Computed values

With LAK, we obtain for ordered Zr₀.₅Ti₁.₅CrN₃ [P2/m, No. 10] (remark: doubtful) a density of states within about 0.4 eV of the Fermi energy of 0.384 states/eV per atom, a spin polarisation of the electronic states near the Fermi level of -7.64 % and a largest on-site spin moment of 2.414 μ_B. With DFT (PBEsol), we obtain for Nb3VC2N2 [P3m1] a density of states within about 0.4 eV of the Fermi energy of 0.544 states/eV per atom. With PBE+D3(BJ), we obtain for C at the N position in AlGaNAs [P3m1, No. 156] (25% C doping) (remark: doubtful) a density of states within about 0.4 eV of the Fermi energy of 0.135 states/eV per atom. With DFT (PBE), we obtain for Cl at the O position in copper(II) oxide [P4₂/mmc, No. 131] (+1% equibiaxial strain parallel to (001), Cl doping level 12.5%) a density of states within about 0.4 eV of the Fermi energy of 0.611 states/eV per atom. With DFT (PBE), we obtain for fluorite-type cobalt disilicide [Fm3̄m, No. 225] a density of states within about 0.4 eV of the Fermi energy of 0.366 states/eV per atom. With revTPSS, we obtain for ordered Sn₀.₂₅Si₀.₅Ge₀.₂₅ [P3m1, No. 156] a density of states within about 0.4 eV of the Fermi energy of 0.081 states/eV per atom. Calculations on a neutral interstitial C atom in ordered Hf₀.₂₅Zr₀.₅Ti₀.₂₅N [R3m, No. 160] (32-atom supercell) with DFT (PBE) yield a density of states within about 0.4 eV of the Fermi energy of 0.328 states/eV per atom. With r2SCAN meta-GGA, we obtain for P at the S position in erlichmanite (osmium disulfide) (1 out of 32) (remark: doubtful) a density of states within about 0.4 eV of the Fermi energy of 0.156 states/eV per atom. Calculations on a neutral vacancy on the N sublattice (next to 6 Hf) in TiHf₂CN₂ [P3m1, No. 156] (24-atom supercell) with DFT (PBE) yield a density of states within about 0.4 eV of the Fermi energy of 0.317 states/eV per atom. Calculations on P at the O position in rutile iridium dioxide (1 out of 16) with r2SCAN meta-GGA yield a density of states within about 0.4 eV of the Fermi energy of 0.473 states/eV per atom. Calculations on Hf at the Zr position in Nb₂Zr [Fd3̄m, No. 227] (12.5% Hf doping) with optB88-vdW yield a density of states within about 0.4 eV of the Fermi energy of 1.519 states/eV per atom. With DFT (PBEsol), we obtain for Mo at the W position in hexagonal tungsten mononitride [P6̄m2, No. 187] (5.56% Mo doping) a density of states within about 0.4 eV of the Fermi energy of 0.504 states/eV per atom.